First-principles data

ordered VS1.5Se0.5, free-standing 2D crystal
functional: HSEsol
remark: doubtful: this k-mesh is coarse for a metal
electron affinity: 5.5 eV